DFT results

We ran r²SCAN on In substituting for Mg in rutile magnesium difluoride and found that its distance from the In atom to its nearest neighbour, F (charge +1) is 2.06 Å, its displacement of the In atom from the lattice site (charge +1) is 0.00 Å, its distance from the In atom to its nearest neighbour, F (charge -1) is 2.34 Å and its displacement of the In atom from the lattice site (charge -1) is 0.37 Å.